Calculated properties

transition-state theory on r2SCAN+rVV10 predicts that the reaction N-Ti(NMe2)3* + NH3 → N-Ti(NH2)(NMe2)2* + HNMe2 (co-reactant's ligand exchange; following N-H* + Ti(NMe2)4 → N-Ti(NMe2)3* + HNMe2; the grafted Ti is bonded to one NH of the surface) on β-Si3N4(0001), surface coverage 6.0 NH2 nm⁻² and 6.0 NH nm⁻² (1.50 nm² supercell) (remark: this method missed its lab check on barriers) has a common logarithm of the barrier-crossing frequency per free site, in s⁻¹, from the gas at 1 Torr and 100 °C of -2.5, a common logarithm of the barrier-crossing frequency per free site, in s⁻¹, from the gas at 1 Torr and 200 °C of -1.5, a common logarithm of the barrier-crossing frequency per free site, in s⁻¹, from the gas at 1 Torr and 300 °C of -0.8, a common logarithm of the barrier-crossing frequency per free site, in s⁻¹, from the gas at 1 Torr and 400 °C of -0.3, a log10 of the rate constant in s⁻¹ from the adsorbed state at 100 °C of 3.7 and a log10 of the rate constant in s⁻¹ from the adsorbed state at 200 °C of 5.7.
LAK on r2SCAN geometries predicts that a Zn atom (bonded to 4 O; 3.25 Å from the defect) at an O vacancy holding one H (charge +1; as H on metal; the missing O was bonded to 2 In and 1 Ga; nearest metals Ga at 1.8 Å, In at 2.0 Å, In at 2.4 Å, Zn at 3.2 Å and Zn at 3.3 Å) in amorphous InGaZnO4 generated with a cooling rate of 3 K/ps (remark: such values missed their lab check; a learned potential made the glass; the sign means little, as η is near 1) has a zinc-67 quadrupolar coupling C_Q of -16.6 MHz.